First-principles data

Formula  Symmetry  System  Method  Surface energy [J/m²]
TaInS2 (tantalum indium sulfide)  P-6m2  (11-20)-oriented surface, d_slab = 4.9 Å  CHGNet 0.3.0 (machine-learned potential)  0.71
intermetallic Ag2In3(10-10)  P-3m1  d_slab = 4.1 Å  GGA-PBE  0.62